Calculated properties

Co2Pt (space group #12) by DFT-r2SCAN => unscreened plasma frequency 5.88 eV, rms Fermi velocity ⟨v_F²⟩^(1/2) 4.73 ×10⁵ m/s, ρ·λ 9.18 ×10⁻¹⁶ Ω m², lowest plasma frequency ω_p 5.74 eV, largest principal plasma frequency 6.14 eV, ρλ product along the best axis 8.57 ×10⁻¹⁶ Ω m²
Hf2Co3Ga (space group #194) by DFT-r2SCAN => interband contribution to ε_2 at 3 eV 16, interband contribution to ε_2 at 5 eV 8.7
Ni2IrSb (space group #123) by DFT-r2SCAN => L* 83, a* coordinate in CIELAB color space -3, CIELAB b* 4, colour coordinate C* (CIELAB) 5
Mg2In3Bi4 (space group #12) by r2SCAN+rVV10 => DOS-weighted average of E − E_F over occupied Bi 6p states -2.49 eV
La3BSe6 (space group #36) by r2SCAN+rVV10 shifted to the HSE06 gap => RI (long-wavelength limit) 2.58, clamped-ion dielectric permittivity ε(∞) 6.67, real part of the complex refractive index at 589 nm 2.81, long-wavelength Δn 0.070, double refraction for 589 nm light 0.108, direct absorption edge (α = 1 μm⁻¹) 2.59 eV
ScCmGe2O7 (space group C2) by DFT-r2SCAN => electron effective mass m_e* at 19° to [10−1] 0.40 m_e, electron effective mass along [101] 0.45 m_e, b-axis electron effective mass 0.46 m_e
Sc3Hf2ZrN6 (space group C2/m) by DFT-r2SCAN => product of resistivity and electron mean free path along the least favourable axis 11.8 ×10⁻¹⁶ Ω m²
FeSeO4·H2O (space group #15) by DFT-HSE06 => theoretical VBM–CBM gap 3.01 eV